According to vdW-DF-C09, NiO4Sb [I41md] (remark: doubtful: it includes the strain energy of another functional's geometry) has a formation energy per atom of -1.14 eV/atom.